Computed values

Q: What does MS-PBEl give for hexagonal AuSrSb (space group No. 187)?
A: The density of states within about 0.2 eV of the Fermi energy is 0.268 states/eV per atom and the average electron speed at the Fermi level is 4.246 10⁵ m/s.

Q: What does TPSS give for rhombohedral CdAgPdBa (space group No. 160) (in the BaPdAgIn lattice)?
A: The density of states within about 0.2 eV of the Fermi energy is 0.455 states/eV per atom and the average electron speed at the Fermi level is 6.016 10⁵ m/s.

Task: estimate the LDA result for tetragonal TiHfSi (space group No. 139).
Answer: density of states within about 0.2 eV of the Fermi energy 0.807 states/eV per atom and total energy with respect to the P-62m structure 19.39 meV atom⁻¹

Q: What does HSE12s give for RuRhGaGe (space group F-43m)?
A: The density of states within about 0.2 eV of the Fermi energy is 0.133 states/eV per atom.

Task: estimate the r2SCAN+rVV10 result for Sr2K2NiO2S2 (space group I4/mmm) (on the lattice of Sr2K2NiO2Se2).
Answer: density of states within about 0.2 eV of the Fermi energy 0.152 states/eV per atom, spin polarisation in the vicinity of the Fermi level -71.86 % and highest spin magnetic moment among all atomic sites 1.636 μB

Task: estimate the r2SCAN+SOC result for Y2ZrRh3 (space group P-3m1).
Answer: density of states within about 0.2 eV of the Fermi energy 0.595 states/eV per atom

Q: What does rSCAN give for hexagonal LaSr (space group No. 187)?
A: The density of states within about 0.2 eV of the Fermi energy is 1.650 states/eV per atom and the average electron speed at the Fermi level is 2.295 10⁵ m/s.

Task: estimate the r2SCAN result for orthorhombic NiV2 (space group No. 69) (+2% biaxial strain in (010), no Poisson relaxation).
Answer: density of states within about 0.2 eV of the Fermi energy 1.033 states/eV per atom, average electron speed at the Fermi level 3.290 10⁵ m/s, E_strain 13.83 meV atom⁻¹ and average of the two in-plane principal stresses (tension taken as positive) 8.520 GPa

Task: estimate the PBEsol result for monoclinic Ga3CoY2 (space group No. 8) (in the Y2CoSn3 lattice).
Answer: density of states within about 0.2 eV of the Fermi energy 0.847 states/eV per atom, free-carrier plasma energy averaged over all directions 3.021 eV and orientationally averaged ρλ figure of merit 17.06 10⁻¹⁶ Ω m²

Q: What does LDA give for hcp Fe (+1.5% biaxial strain in (11-20), no Poisson relaxation)?
A: The density of states within about 0.2 eV of the Fermi energy is 1.189 states/eV per atom, the average electron speed at the Fermi level is 3.806 10⁵ m/s, the E_strain is 11.04 meV atom⁻¹ and the average of the two in-plane principal stresses (tension taken as positive) is 11.94 GPa.

Task: estimate the LDA (VWN) result for Ca2HgNAs (space group P4/mmm).
Answer: density of states within about 0.2 eV of the Fermi energy 0.244 states/eV per atom

Q: What does HSE06 give for tetragonal Mg3Ir2Rh (space group No. 123) (in the RhNi2Mg3 lattice)?
A: The density of states within about 0.2 eV of the Fermi energy is 0.360 states/eV per atom.

Q: What does LDA give for orthorhombic Cu2AgRu (space group No. 25)?
A: The density of states within about 0.2 eV of the Fermi energy is 0.547 states/eV per atom, the average electron speed at the Fermi level is 4.250 10⁵ m/s, the free-carrier plasma energy averaged over all directions is 5.169 eV and the orientationally averaged ρλ figure of merit is 10.32 10⁻¹⁶ Ω m².

Task: estimate the SG4 result for hexagonal Zn6AgZr2 (space group No. 191).
Answer: density of states within about 0.2 eV of the Fermi energy 0.473 states/eV per atom

Q: What does LAK give for tetragonal Mo5W2Zr (space group No. 139)?
A: The density of states within about 0.2 eV of the Fermi energy is 0.492 states/eV per atom.

Q: What does BEEF-vdW give for orthorhombic ScGe (space group No. 63)?
A: The density of states within about 0.2 eV of the Fermi energy is 0.527 states/eV per atom and the average electron speed at the Fermi level is 4.306 10⁵ m/s.

Task: estimate the BLYP result for tetragonal ZnAu2Sc2Mg3 (space group No. 115).
Answer: density of states within about 0.2 eV of the Fermi energy 0.524 states/eV per atom

Q: What does r2SCAN+rVV10 give for tetragonal Cu3CaB (space group No. 99) (in the CaPd3B lattice)?
A: The density of states within about 0.2 eV of the Fermi energy is 0.374 states/eV per atom.

Task: estimate the SCAN result for tetragonal Ir2VMo (space group No. 123) (in the NbVIr2 lattice).
Answer: density of states within about 0.2 eV of the Fermi energy 0.812 states/eV per atom and average electron speed at the Fermi level 4.446 10⁵ m/s

Task: estimate the PBEsol result for FeRh3Al2 (space group P4/mmm) (+3% uniaxial strain along [100]).
Answer: density of states within about 0.2 eV of the Fermi energy 0.542 states/eV per atom, spin polarisation in the vicinity of the Fermi level -59.80 %, highest spin magnetic moment among all atomic sites 3.182 μB, E_strain 5.841 meV atom⁻¹ and σ (uniaxial, tension positive) 4.166 GPa

Q: What does PBEsol give for monoclinic Al2CuTa3 (space group No. 10)?
A: The density of states within about 0.2 eV of the Fermi energy is 0.522 states/eV per atom, the G_H is 65.03 GPa, the modulus of elasticity (Hill average) is 173.4 GPa, the free-carrier plasma energy averaged over all directions is 4.539 eV, the orientationally averaged ρλ figure of merit is 12.64 10⁻¹⁶ Ω m² and the Poisson's ratio (Hill) is 0.334.

Q: What does r2SCAN+rVV10 give for trigonal SnSe (space group No. 156) (under biaxial strain of +1.2% in the (0001) plane)?
A: The density of states within about 0.2 eV of the Fermi energy is 0.038 states/eV per atom, the E_strain is 1.469 meV atom⁻¹ and the average of the two in-plane principal stresses (tension taken as positive) is 0.640 GPa.

Task: estimate the r2SCAN result for tetragonal Cu2CaSiAs (space group No. 107) (in the CaPd2SiAs lattice).
Answer: density of states within about 0.2 eV of the Fermi energy 0.221 states/eV per atom, free-carrier plasma energy averaged over all directions 4.500 eV, Drude ħω_p (ab-plane component) 4.692 eV, Drude plasma energy ħω_p along the c axis 4.090 eV, orientationally averaged ρλ figure of merit 19.80 10⁻¹⁶ Ω m² and (ρλ)_ab 18.97 10⁻¹⁶ Ω m²

Task: estimate the LDA result for Mo2GeSi3 (space group C2).
Answer: density of states within about 0.2 eV of the Fermi energy 0.262 states/eV per atom

Q: What does HSE06 give for cubic ZrY3O (space group No. 221)?
A: The density of states within about 0.2 eV of the Fermi energy is 0.951 states/eV per atom.

Q: What does r2SCAN give for rhombohedral Sn2AlCuO6 (space group No. 146) (under 16 GPa pressure)?
A: The density of states within about 0.2 eV of the Fermi energy is 0.554 states/eV per atom.

Task: estimate the revTPSS result for orthorhombic WCrN2 (space group No. 25).
Answer: density of states within about 0.2 eV of the Fermi energy 0.665 states/eV per atom and average electron speed at the Fermi level 3.172 10⁵ m/s

Q: What does AM05 give for orthorhombic Pt4CrV (space group No. 47) (uniaxial [010] strain of +3%)?
A: The density of states within about 0.2 eV of the Fermi energy is 0.860 states/eV per atom, the spin polarisation in the vicinity of the Fermi level is 12.92 % and the highest spin magnetic moment among all atomic sites is 1.606 μB.

Task: estimate the PBEsol result for MoP2 (space group C2/m) (+3% biaxial strain in the (001) plane).
Answer: density of states within about 0.2 eV of the Fermi energy 0.300 states/eV per atom, E_strain 27.85 meV atom⁻¹ and average of the two in-plane principal stresses (tension taken as positive) 9.695 GPa

Q: What does r2SCAN give for EuLa2Ga3 (space group P4/mmm)?
A: The density of states within about 0.2 eV of the Fermi energy is 0.890 states/eV per atom, the spin polarisation in the vicinity of the Fermi level is 26.99 %, the G_H is 27.57 GPa, the modulus of elasticity (Hill average) is 69.75 GPa, the C11 is 70.74 GPa and the C12 is 37.67 GPa.

Q: What does r2SCAN+D3(BJ)+SOC give for TaN (space group P-62m)?
A: The density of states within about 0.2 eV of the Fermi energy is 0.086 states/eV per atom.

Task: estimate the PBEsol result for L12 Pd3Ti (space group No. 221) (uniaxial [111] strain of +3%) (remark: doubtful: the average over energy may be far from the value at the Fermi level itself, and can even change the other way).
Answer: density of states within about 0.2 eV of the Fermi energy 0.587 states/eV per atom and average electron speed at the Fermi level 2.048 10⁵ m/s